DFT-LDA predicts that TaW$_4$Ru$_4$ in I4/mmm has an energy of formation of 0.1 eV/atom.